According to EAM (force field), a PdPt2Ni(110) slab [Pmmm] (film thickness 6.7 Å) has a surface energy of 2.07 J/m^2.
At the SevenNet-0 (machine-learned potential) level, a rocksalt tin monophosphide(001) slab [Fm-3m] (film thickness 22.4 Å) shows a surface energy of 0.28 J/m^2.
According to WC, an ordered In0.6Ga0.4As(100) slab [Imm2] (film thickness 6.3 Å) (remark: doubtful: it includes the strain energy of another functional's geometry) has a surface energy of 0.65 J/m^2.
At the PBEsol level, the (11-20) surface of LiVOS [R3m] (4.4 Å film) (remark: doubtful: the cells may differ in a second way, such as a distortion that only some of them made, so their differences needn't come from the stated change) shows a surface energy of 0.55 J/m^2.